Simulation summary

gas-phase reaction Se(OMe)2 + NH3 → Se(NH2)(OMe) + MeOH by transition-state theory on CCSD(T)//PBE0-D3(BJ) (remark: not checked against measurements; the barrier from the reactants' complex may be much higher) → base-10 logarithm of the per-molecule reaction rate in s⁻¹ at 200 °C and p(co-reactant) = 100 Pa -13.3, base-10 logarithm of the per-molecule reaction rate in s⁻¹ at 300 °C and p(co-reactant) = 100 Pa -10.5, base-10 logarithm of the per-molecule reaction rate in s⁻¹ at 400 °C and p(co-reactant) = 100 Pa -8.6
gas-phase dissociative electron attachment e⁻ + Hf(NMe2) → Hf + NMe2⁻ by ωB97M-V//ωB97X-D3(BJ) (remark: not checked against measurements; an atom's spin-orbit lowering may be too small) → thermodynamic energy threshold E_thr at 0 K 3.40 eV
reaction Ir(C2H4)(Cp)* → Ir(C2H4)* + (Cp)* on Ir(211) by RPBE//rev-vdW-DF2 (remark: this method puts whole depositions too far uphill) → ΔE_rxn (species adsorbed separately) -1.29 eV
CuAu-ordered GaAlAs2 (P-4m2), Ru on Ga's site, an ordered alloy by HSE06 (remark: less sure for a partly filled d or f shell; a charge may not be stable) → (-/2-) level relative to the valence band maximum 1.68 eV, (-/2-) level's depth below the conduction band minimum 0.16 eV
clean RuAl(110) surface with an adsorbed Ir_6 cluster, lowest-energy structure found, unreacted with the surface by r²SCAN+rVV10 (remark: this method missed its lab check; a larger cell may hold a lower, longer shape; the program warned about an electronic state; the slab's magnetism may be an artefact) → island binding energy per atom with respect to well-separated adatoms (> 0 if bound) 0.75 eV, reaction energy for cluster(N) → cluster(N−1) + isolated adatom, all adsorbed 1.22 eV, ΔE per atom relative to bulk metal 0.77 eV, E_bind per atom, free-atom reference (positive = stable) 6.81 eV, E_4 + E_2 − E_N (adsorbed clusters, N the total number of atoms) 1.44 eV, E_3 + E_3 − E_N (adsorbed clusters, N the total number of atoms) 1.63 eV
aqueous transformation of the reactants H2O2 and Ga(OH)2(OGaF(OH)(H2O))(H2O) into the products GaF(OH)(OOH)(H2O) and Ga(OH)3(H2O), un-ionized molecules at 1 M in pure water, without explicit solvation by LC-ωPBE-D3(BJ)/SMD//B3LYP-D4 (remark: checked against only a few measurements) → G(products) − G(reactants) at 25 °C 53.6 kJ/mol
HBr* dissociation to Br* and H* on the Si-terminated (112) surface of tetragonal MoSi2 by harmonic transition-state theory on RPBE//rev-vdW-DF2 → base-10 logarithm of the forward reaction rate constant in s⁻¹ at 200 °C 11.7, base-10 logarithm of the forward reaction rate constant in s⁻¹ at 300 °C 11.7, base-10 logarithm of the forward reaction rate constant in s⁻¹ at 400 °C 11.7, log10 of the backward rate constant in site⁻¹ s⁻¹ at 300 °C and unit coverages -3.0, log10 of the reactive sticking probability at 300 °C -3.1
otherwise H-passivated Si(001)-2×1 surface, reaction AsH2C(CH3)3(g) → AsHC(CH3)3* + H* (dissociative adsorption) at the two atoms of one dimer (bare Si and bare Si), 2.36 nm² slab cell by transition-state theory on rev-vdW-DF2//r²SCAN+rVV10 (remark: r2SCAN+rVV10 missed its lab check on barriers) → base-10 logarithm of the rate constant (s⁻¹) at 400 °C, with the adsorbed state as the initial state 10.3, base-10 logarithm of the rate constant (s⁻¹) at 600 °C, with the adsorbed state as the initial state 11.0, base-10 logarithm of the rate constant (s⁻¹) at 800 °C, with the adsorbed state as the initial state 11.3, base-10 logarithm of the rate constant (s⁻¹) at 1000 °C, with the adsorbed state as the initial state 11.6
Cl substituting for Ni at the Σ5 (210)[001] symmetric tilt grain boundary in fluorite NiSi2, one solute atom per 1.30 nm² by PBEsol (remark: not checked against measurements; the solute relaxes over 1 Å off that site) → ΔE_seg for the lowest-energy segregation site, bulk NiSi2 substitutional reference (negative = attractive) -3.14 eV
elementary step 1,3-cyclohexadiene* → cyclo[CH2CHCHCHCHCH]* + H* over Mo(110), chd: 1,3-cyclohexadiene by harmonic transition-state theory on optB88-vdW//rev-vdW-DF2 (remark: the same calculation in rev-vdW-DF2 missed its lab check on barriers) → base-10 logarithm of the forward reaction rate constant in s⁻¹ at 200 °C 11.3, base-10 logarithm of the forward reaction rate constant in s⁻¹ at 300 °C 11.7, base-10 logarithm of the forward reaction rate constant in s⁻¹ at 400 °C 11.9, log10 of the backward rate constant in site⁻¹ s⁻¹ at 300 °C and unit coverages 5.5, log10 of the reactive sticking probability at 300 °C 0.0
amorphous SiO2 on amorphous InGaZnO4, Si atom (bonded to 4 O at 1.60 to 1.65 Å; 2.3 Å from the defect's centre; 0.3 Å into the amorphous InGaZnO4 from the interface) at interstitial H (charge +1; 1.8 Å into the amorphous SiO2 from the interface) in a stack by HSE06 ΔSCF (remark: atoms' shifts narrowly missed their lab check; one small model of the interface; includes a wider rearrangement of the stack; the frozen core made Si's shifts 12% too large in test molecules) → Si 2p core-level shift relative to the same atom in the defect-free structure 1.31 eV
SiC (P6_3mc, #186), substitutional P on the Si site at the (3,1) single Shockley stacking fault on the (0001) plane, 4H stacking, Zhdanov indices ordered towards the Si face, total charge +1 e by PBEsol on rescaled r²SCAN geometries (VASP) (remark: not checked against measurements; uncertain by about 0.005 eV from the potential step across the fault) → energy change on moving the guest from a bulk cubic site on its lower-energy side of the polar fault to the site nearest the fault plane (negative if bound) 0.039 eV, energy change on moving the guest from a bulk cubic site on its lower-energy side of the polar fault to the lowest-energy site near the fault (negative if bound) -0.001 eV
a-Ga-Zn-O (cation ratio Ga:Zn = 1:2), O atom (bonded to 3 Zn; 3.95 Å from the defect) at interstitial H (charge +1; as a hydroxyl; nearest metals Zn at 2.5 Å, Zn at 2.5 Å, Zn at 2.7 Å, Zn at 2.9 Å and Zn at 3.2 Å) by r2SCAN (remark: such values missed their lab check; a learned potential made the glass; includes a lasting rearrangement of the glass) → oxygen-17 quadrupolar coupling C_Q 3.88 MHz, quadrupolar asymmetry parameter η_Q 0.46
CoCp(CO)2 adsorbed on bare C54-TiSi2(001), coverage 0.64 per nm², reacted: split into CoC5H5 (on Si and Ti), CO (on Ti) and CO (on Si and Ti), 2 Co-C bonds opened by rev-vdW-DF2 (remark: not checked against measurements; the thin slab distorts; the surface is metastable, as it has a lower form; other products may be lower) → reactive adsorption energy from the gas (negative if exothermic) -3.49 eV
a-In-Ga-O (cation ratio In:Ga = 3:1), O atom (bonded to 4 In; 2.90 Å from the defect) at interstitial H (charge +1; as a hydroxyl; nearest metals In at 2.6 Å, In at 2.6 Å, Ga at 2.8 Å, In at 2.8 Å and In at 3.2 Å) by HSE06 on r²SCAN geometries (remark: such values missed their lab check; a learned potential made the glass; includes a lasting rearrangement of the glass) → oxygen-17 quadrupolar coupling C_Q -3.30 MHz
bare h-La2O3(0001), C atom (in C2H3O2; bonded to 3 H and C) of reacted acetic acid (split into C2H3O2 (on La) and H (on O)), adsorbate coverage of 0.83 per nm² by r²SCAN ΔSCF on r²SCAN+rVV10 geometries (remark: its lab check passed, but had no case like this; other products may be lower; a little less sure, as it converged slowly) → C 1s binding energy (referenced to the vacuum level of the adsorbate-free surface, calibrated to one measured line) 290.15 eV
gas-phase dissociative ionization e⁻ + CH2=C=CH2 → CH2C≡CH⁺ + H + 2 e⁻, parent molecule: allene by CCSD(T)//ωB97X-D3(BJ) → thermodynamic energy threshold E_thr at 0 K 12.51 eV
WN (Pm-3m, #221), F_{i}, minimum-energy configuration, F_N plus kicked-out N, F coordination 4 W + 1 N, off-lattice host N by r2SCAN → minimum F-W distance 2.20 Å, minimum F-N distance 2.86 Å, distance from F to the nearest ideal N lattice site (vacant) 0.03 Å
a-HfO2 slab with 6.7 surface OH per nm², inhibitor layer of 1,2,4-triazole (bound by triazole + OH* → C2H2N3* + H2O), lateral cell area: 1.19 nm² by rev-vdW-DF2//r²SCAN+rVV10 (remark: r2SCAN+rVV10 missed its lab check on layers' densities and losses; one patch of a glass that a learned potential made) → reaction energy per additional molecule on increasing the coverage from 0 to 0.8 nm⁻² -0.36 eV, reaction energy per additional molecule on increasing the coverage from 0.8 to 1.7 nm⁻² -0.54 eV, reaction energy per additional molecule on increasing the coverage from 1.7 to 2.5 nm⁻² -0.10 eV, reaction energy per additional molecule on increasing the coverage from 2.5 to 3.3 nm⁻² -0.26 eV, reaction energy per additional molecule on increasing the coverage from 3.3 to 4.2 nm⁻² -0.11 eV, reaction energy per additional molecule on increasing the coverage from 4.2 to 5 nm⁻² 0.82 eV
a-SiO2 slab with 4.1 surface OH per nm², reaction O-H* + MoOF4 → O-MoF4(OH)*, lateral cell area: 1.45 nm² by rev-vdW-DF2//r²SCAN+rVV10 (remark: r2SCAN+rVV10 missed its lab check on barriers; one patch of a glass that a learned potential made; the slab has a lower form) → activation energy from the adsorbed state 0.66 eV, energy of the transition state with respect to the separated reactants -0.19 eV
amorphous InGaZnO4 quenched at 3 K/ps, 13 O atoms (those within 4 Å of the defect) at an O vacancy (charge 0; the missing O was bonded to 1 Ga and 3 Zn; nearest metals Ga at 1.6 Å, Zn at 1.8 Å, Zn at 1.8 Å, Zn at 3.1 Å and Ga at 3.4 Å) by r2SCAN (remark: not checked against measurements; a learned potential made the glass) → initial-state contribution to the mean oxygen 1s binding-energy shift from the same atoms in the absence of the defect 0.01 eV
ZnO, Cu_{Zn}-V_{Zn} complex, charge +1, spin 2, about C1 symmetry, nucleus: O with 1 Cu at 1.94 Å and 3 Zn at 1.94 to 2.01 Å, 1.94 Å from the atom with the most spin by HSE06 (remark: the ground state is unsure; sensitive to the k-mesh) → isotropic ¹⁷O HFCC -2.74 MHz, uniaxial hyperfine constant b of the oxygen-17 nucleus (A∥ = a + 2b) 1.74 MHz, ¹⁷O quadrupole coupling constant 0.94 MHz, electric field gradient asymmetry parameter 0.80, ∫(ρ↑ − ρ↓) dV over the atom's Voronoi cell 0.074 electrons, s-projected spin magnetization within the atom's PAW sphere 0.002 electrons
Al(110) + 17.8 Br/nm² (adsorbed on the bare surface), lateral cell area of 0.90 nm² by r²SCAN+rVV10 (remark: a rebuilt layer, which a real surface needn't reach; from a provisional projection) → ICOHP_avg,before of retained Al–Al back bonds for surface Al that ends up bonded to 1 added Br -1.92 eV, final-state average ICOHP of the unbroken back bonds to Al of surface Al atoms having 1 added Br neighbours -2.19 eV
(CH3)3CN adsorbed on Si-terminated TaSi2(10-12) by RPBE//rev-vdW-DF2 (remark: the same calculation in rev-vdW-DF2 missed its lab check) → formation energy w.r.t. CH4(g) + NH3(g) + H2(g) 3.50 eV
gas-phase reaction Ti(NMe2)3(OEt) → TiH(NMe2)3 + MeCHO by ωB97M(2)//PBE0-D3(BJ) (remark: not checked against measurements; the saddle lies below the separated products) → one-step enthalpy of the transition state relative to the reactants at 298 K 221.4 kJ/mol
tetragonal GeO2, Cu_{Ge}, minimum-energy configuration at every charge state by HSE06 (remark: not checked against measurements) → relaxation volume in charge state 0 3.3 Å^3
one Ca atom on a free-standing 1H-WS2 sheet with a WS3 vacancy complex cut from the top side, three S neighbours of the missing W being absent, activated state for permeation through the membrane by r²SCAN+rVV10 → out-of-plane position relative to the sheet centre plane -0.40 Å, net Bader charge of Ca 1.37 e, site-projected moment of Ca (Hirshfeld scheme) 0.00 μB, N↑ − N↓ 0 μB, shortest Ca-S distance 2.56 Å, shortest Ca-W distance 3.22 Å
polar o-Hf0.5Zr0.5O2 co-doped on the cation sublattice with Y (6.25%) and Ta (6.25%), σ = 0, single SQS configuration, Hf14Zr14Y2Ta2O64 by r²SCAN+rVV10 → mean Z* of Y 4.01 e, mean Z* of Hf 5.25 e, mean Z* of Zr 5.34 e, mean Z* of Ta 6.23 e, mean Z* of O -2.64 e
the reaction Rh(chd)* + O* → Rh* + cyclo[CH(O)CHCH2CH2CHCH]* on Rh(211), chd: 1,3-cyclohexadiene by harmonic transition-state theory on optB88-vdW//rev-vdW-DF2 (remark: the same calculation in rev-vdW-DF2 missed its lab check on barriers; the barrier may be too low, as DFT didn't follow the whole path) → log10 of the forward rate coefficient in s⁻¹ per surface site at 200 °C, for unit coverages of the reactants -14.3, log10 of the forward rate coefficient in s⁻¹ per surface site at 300 °C, for unit coverages of the reactants -9.6, log10 of the forward rate coefficient in s⁻¹ per surface site at 400 °C, for unit coverages of the reactants -6.2, log10 of the backward rate constant in site⁻¹ s⁻¹ at 300 °C and unit coverages 3.4
clean Ru(0001), reaction Ti(NMe2)4 → C8H23N4Ti* + H* (by C-H scission; Ti(NMe2)4 = tetrakis(dimethylamido)titanium) at a full inhibitor layer of aniline (bound by aniline → C6H6N* + ½ H2; 1.9 per nm²), less one molecule per cell,, 10 Pa gas pressure, 1.57 nm² cell by transition-state theory on r²SCAN+rVV10 (remark: not checked against measurements; with estimated vibrations) → log10 of the net rate per site in s⁻¹ at 150 °C, ignoring competing reactions 4.2, log10 of the net rate per site in s⁻¹ at 250 °C, ignoring competing reactions 4.2, log10 of the net rate per site in s⁻¹ at 350 °C, ignoring competing reactions 4.1
amorphous Si3N4, surface groups: 4.3 NH2/nm² + 4.3 NH/nm², reaction Mo(CO)6 → Mo(CO)5* + CO at a full inhibitor layer of butanoic acid (bound by nPrCOOH + NH2* → C4H7O2* + NH3; 4.3 per nm²), less one molecule per cell,, lateral cell area: 1.16 nm² by rev-vdW-DF2//r²SCAN+rVV10 (remark: not checked against measurements; an unconfirmed saddle; its edge-sharing tetrahedra may be unusually reactive; one patch of a glass that a learned potential made; the slab has a lower form) → energy of the transition state with respect to the separated reactants 1.30 eV, activation energy from the adsorbed state 1.84 eV, ΔE_TS = E_TS(with inhibitor) − E_TS(without inhibitor), best site on each surface 0.63 eV
Ru ad-cluster of 2 atoms on Pt(111), not reacted with the substrate by RPBE (remark: the same calculation in r2SCAN+rVV10 missed its lab check; its magnetic state differs between methods) → energy of the heaped or upright form less the flat-lying form 1.84 eV